Calculated properties

| formula | case | theory | remark | Hf 4f7/2 BE (vs. E_vac of the adsorbate-free surface, one-point calibration to experiment) [eV] |
|---|---|---|---|---|
| hydroxylated monoclinic HfO2(-111), with 2.3 terminal OH and 2.3 bridging OH per nm² | surface Hf atom (bonded to 6 O, and to O of the adsorbate; 1.8 Å below the adsorbate-free surface's top heavy atom) beside intact adsorbed iPrOH, coverage 0.76 per nm² | PBEsol ΔSCF on r2SCAN+rVV10 geometries | its lab check passed, but had no case like this; its calibration, in a metal, may not carry over; less sure for a transition metal in a compound | 21.12 |